Simulation summary

Q: What does r2SCAN meta-GGA give for Zn2Ta2O7 in C2/m?
A: The formation enthalpy is -2.48 eV atom⁻¹.

Q: What does r2SCAN meta-GGA give for N$_{4}$SmTh$_{3}$ in #166?
A: The formation enthalpy is -1.74 eV atom⁻¹.

Q: What does r2SCAN meta-GGA give for Bi$_{15}$GaO$_{56}$Zr$_{16}$ in #166?
A: The formation enthalpy is -2.57 eV atom⁻¹.

Task: estimate the r2SCAN+rVV10 result for In$_{31}$OsS$_{32}$Te$_{16}$ in #8.
Answer: formation enthalpy -0.57 eV atom⁻¹

Q: What does HSE06 hybrid DFT give for GdLa$_{2}$O$_{3}$ in #164?
A: The formation enthalpy is -2.84 eV atom⁻¹.

Task: estimate the r2SCAN+rVV10 result for CeHoSi in #139.
Answer: formation enthalpy -0.67 eV atom⁻¹

Task: estimate the r2SCANh result for CuRbTe$_{3}$Zr in #63.
Answer: formation enthalpy -1.01 eV atom⁻¹

Task: estimate the r2SCAN meta-GGA result for AuHg in #194.
Answer: formation enthalpy -0.03 eV atom⁻¹

Q: What does HSE06 hybrid DFT give for Bi6MoO12 in P1?
A: The formation enthalpy is -1.28 eV atom⁻¹.

Q: What does r2SCANh give for CrTi15S32 in R-3m?
A: The formation enthalpy is -1.47 eV atom⁻¹.

Task: estimate the r2SCAN meta-GGA result for BrCa$_{2}$N in #166.
Answer: formation enthalpy -1.64 eV atom⁻¹

Q: What does r2SCAN+rVV10 give for AlGd$_{3}$O in #221?
A: The formation enthalpy is -1.47 eV atom⁻¹.

Q: What does r2SCAN meta-GGA give for eta2-AlCu in #12?
A: The formation enthalpy is -0.24 eV atom⁻¹.
Experiment gives it a formation enthalpy of -9.8 kcal/mol (298 K).

Q: What does r2SCAN meta-GGA give for SnTi$_{3}$ in #63?
A: The formation enthalpy is -0.34 eV atom⁻¹.

Task: estimate the r2SCAN meta-GGA result for MoO$_{36}$Zn$_{35}$ in #156.
Answer: formation enthalpy -1.60 eV atom⁻¹

Q: What does r2SCAN+rVV10 give for Mg$_{4}$Se$_{3}$Te in #166?
A: The formation enthalpy is -1.33 eV atom⁻¹.